* hydrogen interstitial defect in amorphous In-Ga-Zn oxide of metal composition In:Ga:Zn = 5:1:6, mean over samples: HISS (remark: a learned potential made the glass; the activation energy is too high, to judge by measurements) long-range Em from the lowest-energy site in the +1 charge state 1.25 eV
* S occupying Al sites at the coincidence-lattice interface of Al₃Sc(111) against N-terminated TiN(111), substitutional at the most loosely packed Al site, 0.87 nm² per solute, 1:4 supercell matching, rotation 0°, in-plane strain in TiN of -3.4% and -3.4%: r²SCAN (remark: not checked against measurements; an idealized interface, with no sites tried inside the TiN) ΔE_seg from a substitutional site in bulk Al₃Sc (negative = attractive) -0.51 eV
* second intermediate in the aqueous cleavage of the Si-N bond of Si(NH2)2(OH)-NHSiH3 (a cluster model of silicon nitride) by F⁻, 3 further explicit waters, etchant at 1 mol/L, associative path; at this point: adduct: B3LYP-D4/C-PCM internuclear distance of the scissile Si–N bond to the leaving group 2.163 Å, new-bond length d(Si–F) 1.701 Å, angle subtended at the central atom by the added group and the leaving group 179 °
* dissociation of an isolated SnF₂Cl molecule into SnFCl and F⁻ upon capture of a free electron: r2SCAN-D4//ωB97X-D3(BJ) (remark: not checked against measurements) thermochemical threshold Eth(0 K) -0.35 eV
* hafnium(IV) oxide in Pca2₁, complex of a substitutional nitrogen impurity at the oxygen site and a substitutional strontium impurity at the hafnium site (N(O)–Sr(Hf)), charge 0, at a 3-fold site of O, C1 symmetry, local vibrational mode: the only one, mainly a stretch of O-N: RPBE at r2SCAN's lattice (remark: its lab check passed, but had no case like this) ω_harm 980 cm-1
* Al,Nb-codoped polar orthorhombic HfO₂ (Pca2₁) with 3.12% Al and 3.12% Nb on the cation sites, relaxed lattice parameters and positions (zero stress), one Hf₃₀AlNbO₆₄ SQS, no configurational averaging: r²SCAN (remark: not checked against measurements) a-axis length 5.249 Å, lattice constant b 5.013 Å, lattice constant c 5.048 Å
* clean (0001) surface of ruthenium, MoO2Cl2 adsorbed on a full inhibitor layer of ethanol (bound by EtOH → C2H5O* + ½ H2; 5.7 per nm²), less one molecule per cell,, 1.57 nm² supercell: rev-vdW-DF2//r2SCAN+rVV10 (remark: not checked against measurements; it binds more strongly between the inhibitors; the adsorbed precursor is ionized, so this holds only at about one per cell) ΔE_ads for the molecularly adsorbed state (negative = stable) -0.60 eV
* polar-oriented GaN with SiO₂ overlayers, O atom (bonded to 1 Si at 1.58 Å and 1 Ga at 1.81 Å with an angle of 133°; 2.9 Å from the defect's centre; 3.2 Å into the amorphous SiO2 from the interface at the N face (000-1) of GaN) at interstitial H (charge -1; 4.0 Å into the amorphous SiO2 from the interface at the N face (000-1) of GaN) in a stack: r2SCAN ΔSCF on HSE06 geometries (remark: atoms' shifts narrowly missed their lab check; one small model of the interface; atoms move off their sites; not converged with the cell's size) ΔBE(O 1s) vs. the interior mean of defect-free amorphous SiO₂ -2.16 eV
* a-InGaZnO₄ at a low density of 5.24 g/cm³, Zn atom (bonded to 4 O; 3.35 Å from the defect) at an O vacancy (charge +2; the missing O was bonded to 1 In, 1 Ga and 1 Zn; nearest metals Zn at 2.2 Å, Ga at 3.0 Å, Zn at 3.4 Å, In at 3.4 Å and Zn at 3.4 Å): LAK on r2SCAN geometries (remark: such values missed their lab check; a learned potential made the glass; the structure isn't a minimum in HSE06; includes a lasting rearrangement of the glass) ⁶⁷Zn quadrupole coupling constant (C_Q) 22.0 MHz
* CN adsorbed on bare Cu(111), coverage 1.14 per nm², intact: rev-vdW-DF2 (remark: the same calculation in r2SCAN+rVV10 missed its lab check) energy of adsorption, negative when adsorption is favorable -3.77 eV
* clean Si(001)-(2×1) under +1.5% biaxial strain, reaction SiH2Cl2(g) → SiH2Cl* + Cl* (dissociative adsorption; the two halves go to the two atoms of one dimer) at whichever two nearby dimer atoms give the lowest path (bare Si and bare Si), 2.44 nm² surface cell: HSE06-D3(BJ)//r2SCAN+rVV10 (remark: r2SCAN+rVV10 missed its lab check on barriers; a barrierless path may exist) activation energy from the adsorbed state 0.10 eV, ETS − E(separated reactants) -0.45 eV, reverse reaction barrier 2.11 eV, overall reaction barrier, maximum energy rise from any state to a subsequent state 0.10 eV
* gaseous Ge(GeH3)Cl3: PBE0-D3(BJ) Ge-Ge distance (centre to ligand) 2.415 Å, R(Ge-Cl), central atom-ligand 2.142 Å, IAO atomic charge at the Ge centre 0.79 e, q_Bader(Ge), central atom 1.39 e
* amorphous SiO2 with 4.1 OH per nm², C atom (in C3H7ClSi; bonded to 2 H, C and Si) of the adsorbed product of the step O-H* + O-Si(nPr)Cl2* → (O)2Si(nPr)Cl* + HCl (earlier: Si(nPr)Cl3 binds at O-H and loses Cl as HCl), coverage 0.69 per nm²: PBEsol ΔSCF on r2SCAN+rVV10 geometries (remark: not checked against measurements; one small patch, and a learned potential made the glass; the surface is metastable, as it has a lower form; the product may have lower forms) core-level C 1s binding-energy shift (relative to C bonded to 2 H, C and Si in gaseous Si(nPr)Cl3) -0.43 eV
* amorphous In-Ga oxide (In:Ga = 1:1), O atom (of a hydroxyl; neighbours In at 2.13 Å (which has 5 O), In at 2.26 Å (6 O), In at 2.56 Å (6 O); H at 0.979 Å; 0.98 Å from the defect) at interstitial H (charge -1; as a hydroxyl; nearest metals In at 2.7 Å, In at 2.7 Å, Ga at 2.9 Å, In at 3.0 Å and In at 3.0 Å): LAK ΔSCF on r2SCAN geometries (remark: a learned potential made the glass; metals trap two of the electrons, and in HSE06 such forms are almost never as stable as charge +1; without the cell's charged background, about 0.2 eV higher per unit of positive charge) EB(O 1s) − ⟨EB(O 1s, defect-free film)⟩ 1.19 eV
* B substituting for Si at the (114)[1-10] symmetric tilt grain boundary in C11b WSi2, most stable site, one solute atom per 0.82 nm²: r²SCAN distance between the boron solute and its closest silicon neighbor 2.16 Å, distance between the boron solute and its closest tungsten neighbor 2.26 Å, net Bader charge of the B solute -0.91 e, boron solute atomic volume from Voronoi analysis 11.7 Å^3
* gaseous BMe(NMe3), name: methyl(trimethylamine)boron: ωB97M-V//ωB97X-D3(BJ) B 2p contribution to the orbital from which the electron is removed in vertical ionisation 47 %, B 2s contribution to the orbital from which the electron is removed in vertical ionisation 32 %, H 1s contribution to the orbital from which the electron is removed in vertical ionisation 6 %, C 2p contribution to the orbital from which the electron is removed in vertical ionisation 5 %, share of the vertical-ionization hole orbital not accounted for by the isolated atoms' occupied shells 5 %, r.m.s. radius of the orbital that loses an electron on vertical ionisation 1.6 Å
* cobalt disilicide in Fm-3m, fluorite lattice, [111] tensile loading under constant 4 GPa hydrostatic confinement, all other strains free to relax, stress and strain as increments from the hydrostatic preload: RPBE (remark: past the first instability in r2SCAN) true stress σ at a tensile strain of 25% 31.3 GPa, true stress σ at a tensile strain of 27.5% 32.9 GPa, true stress σ at a tensile strain of 30% 33.5 GPa, true stress σ at a tensile strain of 32.5% 33.4 GPa, true stress σ at a tensile strain of 35% 32.3 GPa
* a bilayer of MoSSe (Se-Mo-S from the bottom) on MoSe2 sliding from AbA BcB to AbA CaC stacking, sites lettered from the bottom, anions in capitals, strained to a common lattice: HSE06-D3(BJ) on r2SCAN+rVV10 geometries (remark: not checked against measurements) change in the electrostatic potential rise from the vacuum below to the vacuum above 80.9 mV, switchable out-of-plane polarization P_2D (half the absolute change in dipole per area) 0.358 pC/m
* tetraboron carbide in Cm, tungsten interstitial defect (Wᵢ): DD-RSH-CAM (remark: a lower state may be missing; spin-orbit coupling matters here, and is left out; less sure for a partly filled d or f shell; a charge may not be stable; this method missed its lab check) transition level ε(+2/+1) measured from the VBM 1.60 eV, transition level ε(+2/+1) measured down from the CBM 2.41 eV, transition level ε(+1/0) measured from the VBM 1.66 eV, transition level ε(+1/0) measured down from the CBM 2.36 eV, transition level ε(-2/-3) measured from the VBM 3.79 eV, transition level ε(-2/-3) measured down from the CBM 0.22 eV
* Ru adatom on Ag(110): transition-state theory on RPBE with r2SCAN+rVV10's prefactor (remark: the same calculation in r2SCAN+rVV10 missed its lab check on barriers; the adatom is metastable, as it's lower once it enters or rearranges the surface) jump rate per path in the next-easiest direction after the easiest at 25 °C 3.3e-12 s⁻¹, jump rate per path in the next-easiest direction after the easiest at 100 °C 2.3e-07 s⁻¹, jump rate per path in the next-easiest direction after the easiest at 250 °C 0.076 s⁻¹, jump rate per path in the next-easiest direction after the easiest at 400 °C 88 s⁻¹
* MoCl₅* + H* → MoCl₄* + HCl* on the Mo/N-terminated β-Mo₂N(001) surface: r2SCAN+rVV10//rev-vdW-DF2 (remark: this method puts whole depositions too far uphill; may include the slab's own magnetism) reaction energy with each species adsorbed separately 1.00 eV
* a-Al₂O₃ (7.2 OH/nm²), tricarbonyl(cycloheptatriene)molybdenum adsorbed on a full inhibitor layer of aniline (bound by aniline + OH* → C6H6N* + H2O; 4.5 per nm²), 1.11 nm² supercell: rev-vdW-DF2//r2SCAN+rVV10 (remark: not checked against measurements; one patch of a glass that a learned potential made; the slab has a lower form) ΔE_ads for the molecularly adsorbed state (negative = stable) -0.52 eV
* rock-salt Al₀.₆₇Sc₀.₃₃N doped with 2.08 at.% Gd (cation basis), relaxed lattice parameters and positions (zero stress), one Al₃₁Sc₁₆GdN₄₈ SQS, no configurational averaging: r²SCAN (remark: not checked against measurements) a-axis length 4.246 Å
* aluminium antimonide, substitutional hydrogen impurity at the antimony site (H(Sb)): r2SCAN+rVV10 dNN(H–Al) at q = +2 1.61 Å, off-center displacement of H (charge state +2) 0.89 Å, dNN(H–Al) at q = 0 1.59 Å, off-center displacement of H (charge state 0) 1.17 Å, dNN(H–Al) at q = -1 1.65 Å, off-center displacement of H (charge state -1) 1.29 Å